DFT results

| Crystal | Case | Functional | Remark | Quadrupole coupling eQVzz/h of ⁵⁹Co [MHz] |
|---|---|---|---|---|
| hafnon (HfSiO4) | substitutional Co impurity at the Hf site (CoHf), charge -2, spin 3/2, about Cs symmetry, nucleus: Co with 6 O at 2.05 to 2.33 Å, part of the defect and with the most spin | DD-PBE0 on HSE06 geometries | not checked against measurements | -74.8 |